Computed values

MnTi$_{7}$O$_{8}$(SO$_{4}$)$_{8}$ (space group P1) by r2SCAN (remark: the magnetic order is undecided) -> net magnetic moment 0.05 μB/atom
Y$_{2}$Rh$_{3}$Al (space group R-3m) by r²SCAN+rVV10 -> net magnetic moment 0.00 μB/atom
W$_{3}$Mn$_{3}$B$_{4}$ (space group Amm2) by r2SCAN -> net magnetic moment 0.00 μB/atom
TiP-type ZrAs by r²SCAN+rVV10 -> net magnetic moment 0.00 μB/atom
SrO2 (space group C2/c) by r2SCAN -> net magnetic moment 0.00 μB/atom
InSnTe (space group R-3m) by r²SCAN+rVV10 -> net magnetic moment 0.00 μB/atom
Fe$_{5}$Ni$_{6}$Ge (space group P4/mmm) by r2SCAN -> net magnetic moment 1.49 μB/atom
stannite-type Cu$_{2}$FeSnSe$_{4}$ by r2SCAN -> net magnetic moment 0.00 μB/atom
tetragonal Fe2B (space group I4/mcm) by r2SCAN -> net magnetic moment 1.55 μB/atom; vs observed: saturation moment per atom 1.28 μB (Al2Cu type, bulk magnetic measurements)
BaMg$_{11}$Ag (space group C2/m) by r2SCAN -> net magnetic moment 0.00 μB/atom
hP12-WB2 (space group P63/mmc) by PBEsol -> net magnetic moment 0.00 μB/atom
Ca$_{20}$Ge$_{9}$Si$_{3}$O$_{44}$ (space group P1) by HSE06 -> net magnetic moment 0.00 μB/atom
Ca2AgSbO6 (space group P21/m) by r²SCAN+rVV10 -> net magnetic moment 0.00 μB/atom
MgSb$_{2}$O$_{6}$ (space group P4$_{2}$/mnm) by r²SCAN+rVV10 -> net magnetic moment 0.00 μB/atom
Zr$_{7}$N$_{8}$ (space group Fm-3m) by r2SCAN -> net magnetic moment 0.00 μB/atom
MgB$_{2}$O$_{4}$ (space group C2/c) by HSE06 -> net magnetic moment 0.00 μB/atom
NaFeSnO4 (space group Pmc21) by r²SCAN+U -> net magnetic moment 0.00 μB/atom
CaAlO(BO$_{3}$) (space group Ccc2) by r2SCAN -> net magnetic moment 0.00 μB/atom
Ag(TeO$_{3}$)Cl (space group P-1) by r²SCAN+rVV10 -> net magnetic moment 0.00 μB/atom
Ti$_{3}$Tc$_{2}$Cd (space group P4/mmm) by r2SCAN -> net magnetic moment 0.00 μB/atom
Ag$_{16}$Zn$_{8}$TiSi$_{7}$Se$_{32}$ (space group I-4) by r²SCANh -> net magnetic moment 0.00 μB/atom
Gd$_{3}$Al$_{5}$O$_{12}$ garnet by r2SCAN (remark: the magnetic order is undecided) -> net magnetic moment 0.00 μB/atom
Mg15Cd8ZnTe8Se16 (space group P1) by HSEsol -> net magnetic moment 0.00 μB/atom
LiEuCu$_{2}$Ge$_{2}$ (space group P-3m1) by r2SCAN -> net magnetic moment 0.00 μB/atom
MnRu$_{5}$Ga$_{4}$ (space group P4/mmm) by r2SCAN (remark: the magnetic order is undecided) -> net magnetic moment 0.00 μB/atom
CaRh$_{6}$Si$_{4}$ (space group P-6m2) by r2SCAN -> net magnetic moment 0.00 μB/atom
SrLaIn (space group P6$_{3}$/mmc) by r2SCAN -> net magnetic moment 0.00 μB/atom
Dy$_{3}$Ag$_{6}$Sn$_{5}$ (space group Immm) by r²SCAN+rVV10 (remark: 4f moments left out) -> net magnetic moment 0.00 μB/atom
Mn$_{2}$TaSe$_{6}$ (space group R-3) by r²SCAN+rVV10 -> net magnetic moment 0.78 μB/atom
NiCu$_{15}$ (space group P-6m2) by r2SCAN -> net magnetic moment 0.00 μB/atom
ScInS$_{3}$ (space group C2/m) by r2SCAN -> net magnetic moment 0.00 μB/atom
Sr$_{2}$Ir$_{2}$O$_{7}$ (space group Fd-3m) by r2SCAN -> net magnetic moment 0.09 μB/atom